Computed values

[r2SCAN+D3(BJ)] ZrNbI6 [P-31m], on the lattice of ZrVI6 (remark: doubtful: the cells may be in different spin or electronic states, so their differences needn't come from the stated change): mean distance to the nearest neighbour = 2.867 Å, mean distance from the Nb site to its 6 nearest neighbours = 2.862 Å
[PBEsol] PuRu2Si2 [No. 69], +3.6% biaxial strain in (001), no Poisson relaxation (remark: not the ground state): mean distance to the nearest neighbour = 2.565 Å, shortest distance from Pu to its first shell of neighbours = 3.212 Å, longest distance from Pu to its first shell of neighbours = 3.271 Å